r2SCAN gives YMg2In (F-43m) an interband ε_2 at 3 eV of 15 and an interband ε_2 at 5 eV of 3.8.
r2SCAN predicts that Nb2AlB6 (P6/mmm) has an E_f of -0.51 eV per atom.
r2SCAN gives orthorhombic ZrNb₂Mo (Immm, #71) a zirconium 4d density of states at the Fermi energy per eV per zirconium atom of 0.75, a niobium 4d density of states at the Fermi energy per eV per niobium atom of 1.05 and a molybdenum 4d density of states at the Fermi energy per eV per molybdenum atom of 0.82.
r2SCAN gives orthorhombic Sr₅ZrTi₄O₁₅ (Cmmm, #65) a mean atoms-in-molecules (AIM) charge on Sr of 1.63 e, a mean atoms-in-molecules (AIM) charge on Zr of 2.63 e, a mean atoms-in-molecules (AIM) charge on Ti of 2.34 e and a mean atoms-in-molecules (AIM) charge on O of -1.34 e.